DFT results

Crystal & Case & Functional & Remark & Result \\
\hline
Si(100)-(2×1), with one H on each dimer atom & surface Si atom (bonded to H and 2 Si, and to O of the adsorbate; 0.1 Å above the adsorbate-free surface's top heavy atom) beside reacted SO2 (inserted into a surface Si-Si bond), coverage 0.85 per nm² & PBEsol ΔSCF on r²SCAN+rVV10 geometries & its lab check passed, but had no case like this; other products may be lower & Si 2p3/2 XPS binding energy referred to the vacuum level of the surface before adsorption and calibrated to a single measured peak 105.04 eV; XPS chemical shift of Si 2p3/2 from the substrate component 1.05 eV \\
SiO$_2$ (amorphous, 4.1 surface OH per nm²) & surface Si atom (bonded to 3 O, and to O of the adsorbate; 1.3 Å below the adsorbate-free surface's top heavy atom) beside reacted benzaldehyde (inserted into a surface Si-O bond), adsorbed at an areal density of 0.69/nm² & r²SCAN ΔSCF on r²SCAN+rVV10 geometries & its lab check passed, but had no case like this; one small patch, and a learned potential made the glass; the surface is metastable, as it has a lower form; other products may be lower & Si 2p3/2 XPS binding energy referred to the vacuum level of the surface before adsorption and calibrated to a single measured peak 108.94 eV; XPS chemical shift of Si 2p3/2 from the substrate component 0.08 eV; Si 2p3/2 BE shift from the substrate line (initial-state part only) -0.03 eV; Si 2p3/2 XPS shift due to final-state effects, measured from the substrate's own peak 0.11 eV \\